## Mo substituting for Si at the coincidence interface of C54 TiSi2(001) with Si-terminated 3C-SiC(111), most stable site, one solute atom per 0.59 nm², matched at 3:7 surface cells, rotated by 10.7°, SiC strained by 1.6% and 1%, with a the shortest axis and c the longest
DFT (r2SCAN) results
remark: an idealized interface, with no sites tried inside the SiC
d_min(Mo-Si) at the Mo solute: 2.41 Å
d_min(Mo-Ti) at the Mo solute: 2.64 Å
q_Bader of the Mo solute: -0.03 e
magnetic moment of the Mo solute (Hirshfeld): 0.00 μB
molybdenum solute atomic volume from Voronoi analysis: 14.1 Å^3